Simulation summary

When HoLi3Se6Tb2 (No. 12) is calculated with r2SCAN shifted to the HSE06 gap (remark: 4f levels left out), the calculated absorption onset relative to the band gap is 1.14 eV, the direct absorption onset at α = 10 μm⁻¹ is 3.53 eV, the linear absorption coefficient (direct transitions, 589 nm) is 0.00 per μm and the ideal PCE at 0.5 μm absorber thickness (direct transitions only) is 0.9 %. When Ca4Al2N (I41/amd) is calculated with DFT (r2SCAN), the reflectance at 450 nm is 51 %, the reflectance at 550 nm is 44 %, the reflectance at 633 nm is 45 % and the reflectance at 650 nm is 47 %. When Ba6GaIn2 (No. 136) is calculated with DFT (r2SCAN), the atomic volume is 44.4 Å3/atom. We ran r2SCAN+U on InMo2O8Y (No. 164) and found that its number of electrons in occupied 4d states per Mo atom is 3.4, its Mo 4d-band center vs. VBM (occupied states) is -4.38 eV, its number of electrons in occupied 2p states per O atom is 4.8 and its O 2p-band center vs. VBM (occupied states) is -2.72 eV. When CuLaPtSi2 (No. 119) is calculated with DFT (r2SCAN) (remark: metallic, and in good metals electrons carry most of the heat), the Pugh's ductility index (B/G) is 1.95, the compressional wave velocity is 5.08 km/s, the shear-wave speed cs is 2.80 km/s, the Debye sound velocity vD is 3.12 km/s, the Debye characteristic temperature is 357 K and the amorphous limit of the lattice thermal conductivity is 0.87 W/mK. When HNaS4 (No. 2) is calculated with r2SCAN+rVV10, the energy separation ΔE to the next valence band is 0.49 eV. When CaIn6Mg (No. 123) is calculated with DFT (r2SCAN) (remark: metallic, and in good metals electrons carry most of the heat), the Pugh's ductility index (B/G) is 3.82, the compressional wave velocity is 3.05 km/s, the shear-wave speed cs is 1.34 km/s, the Debye sound velocity vD is 1.52 km/s, the Debye characteristic temperature is 154 K and the amorphous limit of the lattice thermal conductivity is 0.37 W/mK. When CsLiTlCl3 (P21/m) is calculated with r2SCAN+rVV10, the calculated smallest direct band-gap energy Eg,dir is 4.14 eV and the calculated Eg^SOC is 3.95 eV. When BeMgP4Sn2 (No. 82) is calculated with DFT (r2SCAN), the effective mass of electrons is 0.31 m_e. When Cs2Ga9Rb (No. 119) is calculated with hybrid DFT (HSE06), the calculated smallest direct band-gap energy Eg,dir is 0.75 eV and the calculated Eg^SOC is 0.52 eV. When La6PtSn2 (No. 189) is calculated with DFT (r2SCAN) (remark: metallic, and in good metals electrons carry most of the heat), the Pugh's ductility index (B/G) is 2.45, the compressional wave velocity is 3.22 km/s, the shear-wave speed cs is 1.65 km/s, the Debye sound velocity vD is 1.85 km/s, the Debye characteristic temperature is 173 K and the amorphous limit of the lattice thermal conductivity is 0.36 W/mK. When Mg4NaO12V3 (No. 122) is calculated with DFT (r2SCAN), the Pugh's ductility index (B/G) is 2.04, the compressional wave velocity is 7.55 km/s, the shear-wave speed cs is 4.11 km/s, the Debye sound velocity vD is 4.59 km/s, the Debye characteristic temperature is 609 K and the amorphous limit of the lattice thermal conductivity is 1.7 W/mK. When SrMgZn2Ga2 (P-3m1) is calculated with DFT (r2SCAN), the average Bader charge of Sr is 1.34 e, the average Bader charge of Mg is 1.58 e, the average Bader charge of Zn is -0.61 e and the average Bader charge of Ga is -0.85 e. When Nb2Ti (No. 12) is calculated with DFT (r2SCAN), the electronic density of states at the Fermi level N(EF) is 1.24 per eV per atom. When Ca3GaZn2 (No. 123) is calculated with DFT (r2SCAN), the unscreened intraband plasma energy is 5.67 eV, the minimum unscreened plasma energy over polarizations is 5.00 eV, the lowest-energy plasmon is 11.38 eV, the quasi-static Q_LSPR (−ε1/ε2) at 633 nm is 0.54, the percentage of solar radiation absorbed by an opaque slab is 30 % and the VLT (10 nm film) is 38 %. When HoSn2Zn (No. 129) is calculated with DFT (r2SCAN), the modulus of elasticity in shear is 35.2 GPa, the Young's modulus (Y) is 90.3 GPa, the Poisson ratio is 0.28, the crystallographic density Dx is 8.50 g/cc, the B is 68.3 GPa and the elastic anisotropy (universal index) is 0.32. When Cu2LiSe4V (No. 111) is calculated with hybrid DFT (HSE06), the calculated smallest direct band-gap energy Eg,dir is 1.80 eV and the calculated Eg^SOC is 1.61 eV. We ran r2SCAN+rVV10 shifted to the HSE06 gap on Br6Cu2Np (No. 14) and found that its refractive index for 589 nm light polarised parallel to the b-axis is 2.14, its principal index of refraction at λ = 589 nm with vibration direction 8° from c is 2.14 and its refractive index at 589 nm nearly parallel to a* is 2.55. When MnMoPt2 (No. 123) is calculated with DFT (r2SCAN), the reflectance at 450 nm is 63 %, the reflectance at 550 nm is 60 %, the reflectance at 633 nm is 60 % and the reflectance at 650 nm is 61 %. When C26H16CuN4O4 (No. 2) is calculated with r2SCAN+rVV10, the first-neighbor distance r(H–C) is 1.08 Å, the first-neighbor distance r(N–C) is 1.16 Å, the first-neighbor distance r(C–O) is 1.24 Å, the C–C nearest-neighbor distance is 1.38 Å and the first-neighbor distance r(Cu–O) is 1.93 Å. We ran DFT (r2SCAN) on FeNi2Zn (No. 65) and found that its perceptual lightness L* is 80, its CIE 1976 a* coordinate is -2, its b* (CIELAB color) is -4 and its chroma (C*ab) is 4. We ran r2SCAN+rVV10 on Se4Ta3Te2 (No. 187) and found that its electric field gradient (EFG) Vzz at tellurium nuclei is -11.3 ×10²¹ V/m² and its Te-site field-gradient asymmetry parameter is 0.00. When YBi2NpO8 (Cmmm) is calculated with DFT (r2SCAN), the E_hull is 94 meV per atom, the E_coh per atom is 5.30 eV per atom, the crystallographic density Dx is 7.58 g/cc and the formation enthalpy with spin-orbit coupling is -2.273 eV per atom. We ran r2SCAN + SOC on C4H16Cl4N2O2Pd (No. 14) and found that its spin splitting ΔEVB is 0.00 meV, its α (VB spin splitting) is 0.00 eV Å, its conduction-band spin splitting is 0.00 meV and its coefficient α of the linear-in-k spin splitting in the conduction band is 0.00 eV Å. When AgSeF6 (Fm-3m) is calculated with DFT (r2SCAN), the compression modulus is 50 GPa. When Zn2CrWO6 (P21/c) is calculated with r2SCAN+U, the magnetic moment at the Cr site is 2.49 μB and the magnetic moment at the W site is 0.47 μB. We ran DFT (r2SCAN) on GaK3O3 (No. 12) and found that its average Bader charge of K is 0.82 e, its average Bader charge of Ga is 1.77 e and its average Bader charge of O is -1.41 e. When Fe9Ga7O24 (P1) is calculated with r2SCAN+U shifted to the HSE06 gap, the principal index of refraction at λ = 589 nm with vibration direction 33° from c is 2.15, the refractive index at 589 nm in a direction 34° from the b axis is 2.20 and the n (λ = 589 nm, E at 11° to a) is 2.22. When BaCl8Na2Pu (No. 10) is calculated with r2SCAN+rVV10, the me* (DOS) is 6.1 m_e, the CB effective density of states at 300 K is 3.8e+20 cm⁻³, the energy distance to the next-lowest conduction band with the same spin orientation is 0.16 eV, the separation between the spin-up and spin-down conduction band minima is 1.12 eV, the valence-band hole effective mass is 1.3 m_e and the m*_DOS,h is 3.5 m_e. When AuC3Ti4 (No. 194) is calculated with DFT (r2SCAN), the number of electrons in occupied 3d states per Ti atom is 2.8, the Ti 3d-band center vs. EF (occupied states) is -2.88 eV, the number of electrons in occupied 5d states per Au atom is 9.6, the Au 5d-band center vs. EF (occupied states) is -4.75 eV, the number of electrons in occupied 2p states per C atom is 3.4 and the C 2p-band center vs. EF (occupied states) is -3.32 eV. We ran DFT (r2SCAN) on As2HfRh7 (No. 139) and found that its real part of the dielectric function at 633 nm is 1.4 and its imaginary part of the dielectric constant at a wavelength of 633 nm is 26. When Bi3Ca4 (No. 220) is calculated with r2SCAN+rVV10, the average Bader charge of Ca is 1.37 e and the average Bader charge of Bi is -1.82 e.